Computed values

amorphous In2O3, O atom (bonded to 4 In; 2.91 Å from the defect) at interstitial H (charge -1; as a hydroxyl; nearest metals In at 2.5 Å, In at 2.6 Å, In at 2.7 Å, In at 2.8 Å and In at 2.9 Å)
functional: r2SCAN
remark: such values missed their lab check; a learned potential made the glass; it may ionize in a larger cell; metals trap two of the electrons, and in HSE06 such forms are almost never as stable as charge +1; includes a lasting rearrangement of the glass
C_Q(¹⁷O): 1.67 MHz
asymmetry η_Q of the quadrupole coupling tensor: 0.87

a-In–Ga–Zn–O with cation ratio In:Ga:Zn = 5:1:6, O atom (bonded to 3 In; 3.08 Å from the defect) at an O vacancy (charge 0; the missing O was bonded to 2 In and 2 Zn; nearest metals In at 1.7 Å, Zn at 1.7 Å, In at 2.4 Å, Zn at 2.7 Å and Zn at 3.1 Å)
functional: r2SCAN
remark: such values missed their lab check; a learned potential made the glass
C_Q(¹⁷O): 4.47 MHz
asymmetry η_Q of the quadrupole coupling tensor: 0.18

amorphous In-Ga-Zn oxide (In:Ga:Zn = 5:1:3), O atom (bonded to 1 In and 3 Zn; 2.81 Å from the defect) at an O vacancy holding one H (charge -1; as H on metal; the missing O was bonded to 3 In and 1 Zn; nearest metals In at 2.0 Å, In at 2.0 Å, Zn at 2.3 Å, In at 2.5 Å and In at 3.7 Å)
functional: HSE06 on r2SCAN geometries
remark: such values missed their lab check; a learned potential made the glass; it may ionize in a larger cell; metals trap two of the electrons, and in HSE06 such forms are almost never as stable as charge +1
C_Q(¹⁷O): 2.77 MHz

amorphous GaZnO_x (Ga/Zn = 2/1), O atom (bonded to 3 Ga and 1 Zn; 2.93 Å from the defect) at an O vacancy (charge +2; the missing O was bonded to 3 Ga; nearest metals Ga at 2.3 Å, Ga at 2.4 Å, Ga at 2.7 Å, Zn at 2.9 Å and Ga at 3.1 Å)
functional: r2SCAN
remark: such values missed their lab check; a learned potential made the glass; includes a lasting rearrangement of the glass
C_Q(¹⁷O): 4.47 MHz
asymmetry η_Q of the quadrupole coupling tensor: 0.36

a-In–Ga–Zn–O with cation ratio In:Ga:Zn = 3:2:1, O atom (bonded to 1 In, 1 Ga and 1 Zn at 1.82 to 2.03 Å), sample 8, generated by quenching, no defect introduced
functional: LAK on r2SCAN geometries
remark: such values missed their lab check; a learned potential made the glass
C_Q(¹⁷O): 3.84 MHz

amorphous InZnO_x (In/Zn = 5/1), O atom (bonded to 3 In and 1 Zn at 2.07 to 2.25 Å), sample 7, generated by quenching, no defect introduced
functional: r2SCAN with semicore states
remark: such values missed their lab check; a learned potential made the glass
C_Q(¹⁷O): 1.54 MHz

amorphous InZnO_x (In/Zn = 1/5), O atom (neighbours Zn at 1.91 Å (which has 4 O), Zn at 1.96 Å (4 O), Zn at 2.02 Å (4 O), Zn at 2.02 Å (3 O); 2.6 Å from the defect) at an O vacancy holding one H (charge -1; as H on metal; the missing O was bonded to 4 Zn; nearest metals Zn at 1.7 Å, Zn at 1.8 Å, Zn at 1.9 Å, Zn at 2.1 Å and Zn at 3.2 Å)
functional: r2SCAN
remark: such values missed their lab check; a learned potential made the glass; it may ionize in a larger cell; metals trap two of the electrons, and in HSE06 such forms are almost never as stable as charge +1; the sign means little, as η is near 1
C_Q(¹⁷O): 2.41 MHz
asymmetry η_Q of the quadrupole coupling tensor: 0.99

a-In–Ga–Zn–O with cation ratio In:Ga:Zn = 3:1:1, O atom (bonded to 3 In and 1 Zn at 1.95 to 2.32 Å), sample 5, generated by quenching, no defect introduced
functional: LAK on r2SCAN geometries
remark: such values missed their lab check; a learned potential made the glass
C_Q(¹⁷O): 2.71 MHz

a-In–Ga–Zn–O with cation ratio In:Ga:Zn = 1:3:2, O atom (bonded to 2 Ga and 2 Zn; to 2 Ga and 1 Zn without the defect; 3.23 Å from the defect) at an O vacancy holding two H (charge 0; as two H on metals; the missing O was bonded to 1 Ga and 3 Zn; nearest metals Zn at 1.7 Å, Zn at 2.0 Å, Ga at 2.3 Å, Zn at 2.9 Å and Ga at 3.2 Å)
functional: r2SCAN
remark: such values missed their lab check; a learned potential made the glass
C_Q(¹⁷O): 3.67 MHz
asymmetry η_Q of the quadrupole coupling tensor: 0.73

amorphous InZnO_x (In/Zn = 1/2), O atom (bonded to 1 In and 3 Zn; 2.73 Å from the defect) at interstitial H (charge -1; as H on metal; nearest metals Zn at 1.9 Å, In at 1.9 Å, Zn at 1.9 Å, Zn at 3.2 Å and Zn at 3.2 Å)
functional: LAK on r2SCAN geometries
remark: such values missed their lab check; a learned potential made the glass; usually not the lowest form at this charge; includes a lasting rearrangement of the glass
C_Q(¹⁷O): 3.77 MHz

a-InGaZnO₄ cooled at a rate of 3 × 10¹² K/s, O atom (bonded to 2 In, 1 Ga and 1 Zn; 3.57 Å from the defect) at interstitial H (charge +1; as a hydroxyl; nearest metals Ga at 2.4 Å, Zn at 2.5 Å, In at 2.6 Å, In at 3.1 Å and Zn at 3.1 Å)
functional: HSE06 on r2SCAN geometries
remark: such values missed their lab check; a learned potential made the glass
C_Q(¹⁷O): -3.11 MHz

amorphous In-Ga-Zn oxide (In:Ga:Zn = 4:1:1), O atom (bonded to 3 In; 3.07 Å from the defect) at an O vacancy holding one H (charge -1; as H on metal; the missing O was bonded to 4 In; nearest metals In at 1.9 Å, In at 1.9 Å, In at 2.2 Å, In at 2.7 Å and In at 3.9 Å)
functional: r2SCAN
remark: such values missed their lab check; a learned potential made the glass; it may ionize in a larger cell; metals trap two of the electrons, and in HSE06 such forms are almost never as stable as charge +1
C_Q(¹⁷O): 5.26 MHz
asymmetry η_Q of the quadrupole coupling tensor: 0.53